When V_O–H complex near the a-Al2O3/a-InGaZnO4 interface (2.0 Å into the amorphous Al2O3 from interface 1) is calculated with HSE06 (remark: one site in one model; the passivant doesn't stay bonded at the defect; its depth differs with its charge; this method missed its lab check), the isotropic Al-27 hyperfine coupling of the atom with the most spin (charge state +2) is 286.0 MHz.

We ran HSE06 on Al2O3/Al0.25Ga0.75N(0001) interface with a nearby oxygen vacancy (3.2 Å into the amorphous Al2O3 from interface 2, the N face, (000-1), of Al0.25Ga0.75N against Al2O3, at a site bonded to 3 Al) (remark: one site in one model; this method missed its lab check) and found that its isotropic Al-27 hyperfine coupling of the atom with the most spin (charge state +1) is 770.3 MHz.